Compound; Case; Method; Remark; Result
beta-gallia; vacancy–Zr complex (V_Ga–Zr_Ga), on the Ga site with 4 O neighbours at a mean 1.84 Å and the Ga site with 4 O neighbours at a mean 1.84 Å, net spin 1 μB at charge +1 and 2 μB at charge 0, in a metastable form at charge +1; HSE06 + one-dimensional multiphonon theory; "it has rearranged away from the named sites; one charge is never the lowest (negative U); may be a broken-symmetry spin state; the host also self-traps holes; its two charges lie on unlike sites; from an extrapolated curve; such values missed their lab check badly, and real capture can be far faster"; "hole capture cross-section σp at 300 K via direct multiphonon emission, defect charge q = 0 before capture 1.1e-16 cm²; hole capture cross-section σp at 150 K via direct multiphonon emission, defect charge q = 0 before capture 2.3e-17 cm²; hole capture cross-section σp at 450 K via direct multiphonon emission, defect charge q = 0 before capture 2.6e-16 cm²; direct multiphonon hole capture coefficient at 300 K for the defect in charge state 0 6.6e-10 cm³/s; Ea of the hole-capture cross-section σp(T) around 300 K (initial charge state q = 0) 0.06 eV"
diffusion of B toward the bulk at the Co/Si-terminated CoSi2(110) surface; 1.2 B atoms/nm², from its most stable site up to 2.15 Å deep to that 2.15 to 4.3 Å deep; rev-vdW-DF2 + harmonic transition-state theory; "not checked against measurements; a host atom moved far off its site; a lower route may have been missed; the saddle leads to a state with a displaced host atom"; "common logarithm of the first-order rate constant (s⁻¹) at 200 °C -3.6; common logarithm of the first-order rate constant (s⁻¹) at 300 °C -0.7; common logarithm of the first-order rate constant (s⁻¹) at 400 °C 1.3"